{"compound": "m-hafnium oxide", "system": "In–La complex (In_{Hf}–La_{Hf}), charge -1, spin 1/2, about C1 symmetry, nucleus: La with 7 O at 2.24 to 2.48 Å, part of the defect, 4.42 Å from the atom with the most spin", "method": "PBEsol on HSE06 geometries", "remark": "this charge is never the stable one", "N↑ − N↓ in the atom's Voronoi cell [electrons]": 0.028}
{"compound": "4H-silicon carbide", "system": "S–O complex (S_{C}–Oᵢ), 4H polytype, charge +1, spin 1/2, on the quasi-cubic site of C, about C1 symmetry, nucleus: C with 3 Si at 1.80 to 1.90 Å, with the most spin", "method": "r2SCAN on HSE06 geometries", "remark": "this charge is never the stable one", "N↑ − N↓ in the atom's Voronoi cell [electrons]": 0.612}
{"compound": "zinc-blende GaP", "space_group": "F-43m", "system": "N on P's site next to a vacancy of Ga, charge -2, spin 1/2, about C1 symmetry, nucleus: P with 4 Ga at 2.36 to 2.41 Å, 3.96 Å from the atom with the most spin", "method": "DD-PBE0 on HSE06 geometries", "N↑ − N↓ in the atom's Voronoi cell [electrons]": 0.040}
{"compound": "m-zirconia", "system": "Ru substituting for Zr, charge -1, spin 1/2, about C1 symmetry, nucleus: Zr with 7 O at 2.05 to 2.29 Å, 3.33 Å from the atom with the most spin", "method": "HSE", "N↑ − N↓ in the atom's Voronoi cell [electrons]": 0.001, "PAW-sphere s spin population of the atom [electrons]": 0.001, "d-orbital spin population in the atom's PAW sphere [electrons]": 0.001}